Ho5CoSb2 (space group Pnma) by r2SCAN+rVV10 (remark: metallic, and in good metals electrons carry most of the heat) -> ratio of bulk modulus to shear modulus 1.71, longitudinal sound velocity 3.60 km/s, shear wave velocity 2.06 km/s, v_m 2.29 km/s, θ_Debye 233 K, κ_min 0.50 W/m·K
monoclinic C10H11Cl2NO2 (space group Pc) by r2SCAN+rVV10 -> ratio of bulk modulus to shear modulus 2.40, longitudinal sound velocity 3.42 km/s, shear wave velocity 1.77 km/s, v_m 1.98 km/s, θ_Debye 274 K, κ_min 0.84 W/m·K
monoclinic CaAg2CuF6 (space group P21/c) by DFT-r2SCAN -> ratio of bulk modulus to shear modulus 3.67, longitudinal sound velocity 4.33 km/s, shear wave velocity 1.94 km/s, v_m 2.18 km/s, θ_Debye 271 K, κ_min 0.79 W/m·K
CrVO4-type TiPO4 (space group Cmcm) by r2SCAN+U -> ratio of bulk modulus to shear modulus 1.60, longitudinal sound velocity 7.45 km/s, shear wave velocity 4.35 km/s, v_m 4.83 km/s, θ_Debye 641 K, κ_min 1.8 W/m·K